Within PBEsol+DMFT, CoPd₅ (Cmmm, no. 65) is found to have a largest lasting moment of a d shell in the paramagnet of 1.928 μB and a largest instantaneous moment of a d shell of 2.013 μB.
Within MACE-MPA-0 (machine-learned potential), Pb4STe3 (C2/m) (+1.5% uniaxial strain along [010], other dimensions held) is found to have an energy relative to the unstrained cell of 1.504 meV/atom and a uniaxial stress, positive in tension of 0.955 GPa.
ScPt₃Al₂ (P4/mmm, no. 123) was studied in PET-MAD-S 1.6 (machine-learned potential), where its energy of formation equals -1.14 eV/atom.
Within r2SCAN+D3(BJ), Hf₂ZrGeO₈ (I4̄, no. 82) is found to have a volume of 10.8 Å³/atom.